Simulation summary

## Zn$_4$S$_2$SeTe (P$\bar{4}$m2, #115), P at the S position (PS), substituted fraction x = 1/8
r²SCAN+D4 results
substitution energy: 2.10 eV

## Hg4SSe3 (Pmn21), P substituting for Se (site 2 of 2), 1 in 12
GGA-PBEsol results
substitution energy: 1.20 eV

## IrCs$_3$O$_4$ (I4/mmm, #139), Pt at the Ir position (PtIr), substituted fraction x = 1/4
r²SCAN results
remark: doubtful
substitution energy: 1.26 eV

## In$_3$P$_2$Sb (Cm, #8), Cd at the In position (CdIn) (site 6 of 6), substituted fraction x = 1/18
DFT-LDA results
remark: doubtful: it includes the strain energy of another functional's geometry
substitution energy: 0.48 eV

## NbTaHf (P3m1, #156), Ti at the Nb position (TiNb), substituted fraction x = 1/9
MS1 results
remark: doubtful: it includes the strain energy of another functional's geometry
substitution energy: 0.15 eV

## Fe$_{13}$Ge$_3$ (Pm$\bar{3}$m, #221), Cr at the Fe position (CrFe) (site 2 of 4), substituted fraction x = 1/26
r²SCAN results
remark: doubtful
substitution energy: 0.93 eV

## NbTaCN (P3m1, #156), Pb at the Ta position (PbTa) (next to 6 C), substituted fraction x = 1/12
PET-OMAD-S (machine-learned potential) results
substitution energy: 8.41 eV

## Heusler MnCo2Si (Fm-3m), Ca substituting for Co, 1 in 16
PET-OMat-S (machine-learned potential) results
substitution energy: 3.99 eV

## Hf5Pd3 (P4/mmm), Au substituting for Pd (site 1 of 2), 1 in 12
optB86b-vdW results
remark: doubtful: it includes the strain energy of another functional's geometry
substitution energy: 0.34 eV

## MgBi4O8 (P-1), N substituting for O (next to 3 Bi), 1 in 16
HSE results
substitution energy: 4.64 eV

## VTaC2 (P3), Nb substituting for Ta (site 3 of 3), 1 in 9
GGA-PBEsol results
substitution energy: 0.13 eV

## PbB$_4$O$_7$ (Pmn2$_1$, #31), Ga at the Pb position (GaPb), substituted fraction x = 1/4
r²SCAN+rVV10 results
substitution energy: 1.71 eV

## VSiC$_2$ (P3m1, #156), Bi at the Si position (Bi$_{Si}$) (site 2 of 3), substituted fraction x = 1/12
MACE-MPA-0 (machine-learned potential) results
substitution energy: 3.39 eV

## Ni2GeO4 (Fd-3m), Ta substituting for Ge, 1 in 4
r²SCAN+rVV10 results
substitution energy: -1.96 eV

## ZnSrF$_4$ (C2/c, #15), Lu at the Sr position (LuSr), substituted fraction x = 1/4
GGA-PBEsol results
substitution energy: 0.96 eV

## NiPt$_3$ (Pmmm, #47), Cu at the Ni position (CuNi), substituted fraction x = 1/8
GGA-PBEsol results
substitution energy: -0.11 eV